Task: estimate the r2SCAN meta-GGA result for the (101) surface of Ti4MoC4 (I4/m) (ending in Ti over C and Ti).
Answer: work function 2.99 eV